Computed values

At the PBEsol on r²SCAN geometries level, Mg-for-Zr substitution in amorphous Ni50Zr50 (site average) (remark: not checked against measurements; a learned potential made the glass; only 2 sites gave a value; sites were chosen for an easy hop of the host's atom) shows a binding energy to a neighbouring Zr vacancy (positive if they attract) of 0.00 eV and a barrier to hop into a neighbouring Zr vacancy of 0.19 eV.